Calculated properties

[r2SCAN meta-GGA] V-Mo-Pd compound V2MoPd (P4/mmm), (110)-oriented surface, t_film = 4.3 Å: WF = 4.39 eV
[DFT (PBEsol)] calcium lanthanum cobalt phosphide CaLaCo4P4 (P4/mmm), (101)-oriented surface, t_film = 10.6 Å: WF = 4.57 eV
[r2SCAN meta-GGA] MnNiSTe (R3m), 2D form, N = 2 layers (remark: doubtful): WF = 4.83 eV
[AM05] Sc3As2S (Immm), (010) surface, 10.7 Å film: WF = 3.37 eV
[HSE06 hybrid DFT] Ba-Pt-In compound BaPt4In6 (I-42m), (001)-oriented surface, t_film = 10.0 Å: WF = 4.05 eV
[HSE06 hybrid DFT] palladium indium antimonide Pd3In2Sb, thin film exposing the (110) face, thickness: approx. 12 Å, indexing: ordered cell, substitution: Cd for outermost In: WF = 4.54 eV
[r2SCAN meta-GGA] LaRhPdSbAs(100) surface (P4/nmm), t_film = 4.5 Å: WF = 3.85 eV
[DFT-LDA] scandium gallium germanide Sc3Ga4Ge2 (P-62m), (10-10)-oriented surface, t_film = 11.9 Å: WF = 3.68 eV
[DFT (PBEsol)] iron aluminum silicide Fe5Al4Si (P4/mmm), (110)-oriented surface, t_film = 4.0 Å: WF = 4.52 eV
[DFT-LDA] InSbSe3, Pb on the In site (Pb_In) in a sheet, 14.3% Pb substitution (remark: doubtful): WF = 5.41 eV
[WC] Ta4Cr, (100) film, about 7 Å thick ({210} on the underlying cubic axes): WF = 4.04 eV
[TM] Ni-Ag-Cu-In compound Ni2AgCuIn2 (P3m1), (11-20)-oriented surface, t_film = 6.5 Å: WF = 4.52 eV